Calculated properties

With rev-vdW-DF2//r2SCAN+rVV10, we obtain for the reaction Hf(NMe2)4 → Hf(NMe2)3* + NMe2* (Hf(NMe2)4 = tetrakis(dimethylamido)hafnium) at a full inhibitor layer of methanesulfonic acid (bound by MeSO3H → CH3SO3* + ½ H2; 5.4 per nm²) on bare Cu(111) surface (1.48 nm² supercell) (remark: not checked against measurements; a lower path may exist; the inhibitors move aside, over an unknown barrier; the reference layer relaxed to a lower form) a transition-state energy referenced to the reactants at infinite separation of 1.43 eV and an activation barrier relative to the adsorbed state of 1.97 eV. With ωB97X-D3(BJ), we obtain for gaseous ZrEtCl2⁺ (singlet, cation of: dichloro(ethyl)zirconium) a Zr Hirshfeld charge of 0.94 e, a Hirshfeld fragment charge of C2H5 of 0.20 e and a Hirshfeld charge per Cl atom of -0.07 e. Calculations on the gas-phase reaction SeF2 → SeF + F with a collision-limit estimate on CCSD(T)//PBE0-D3(BJ) (remark: not checked against measurements) yield a maximum possible log10 k∞ at 200 °C, k∞ in s⁻¹ of -21.2, a maximum possible log10 k∞ at 300 °C, k∞ in s⁻¹ of -14.7 and a maximum possible log10 k∞ at 400 °C, k∞ in s⁻¹ of -10.1. With rev-vdW-DF2, we obtain for an adlayer of CH on Co/Si-terminated CoSi2(110) (1.21 nm² cell) (remark: the surface itself rearranges) an electron work function at a surface coverage of 9.9 nm⁻² of 3.88 eV, an adsorbate Bader charge, averaged over the adlayer, at 9.9 adsorbates/nm² of -1.67 e, an electron work function at a surface coverage of 12.4 nm⁻² of 4.03 eV and an adsorbate Bader charge, averaged over the adlayer, at 12.4 adsorbates/nm² of -1.61 e.